With HSE06 hybrid DFT, we obtain for the neutral point defect As_Ga (site 3 of 5) in trigonal AlAsGa₅P₅ in No. 156 (48-atom supercell, referenced to the pure elements) (remark: doubtful: it includes the strain energy of another functional's geometry) a defect formation enthalpy ΔHf of 2.8 eV.
Calculations on orthorhombic Ag₂AsS₄Tl(010) surface in No. 23 (10.1 Å thick) with rSCAN yield a CBM depth below vacuum of 4.2 eV.
Calculations on Bi substituting for Ge in a sheet of Ge2AlTaO6 (1 in 6) with TASK (remark: doubtful) yield a CBM depth below vacuum of 2.5 eV.
Calculations on the neutral point defect Ga_Te in triclinic GaInSe₃TeZn in No. 1 (35-site supercell) with RS-DDH (remark: doubtful) yield a calculated maximum gap around the Fermi energy of 0.877 eV.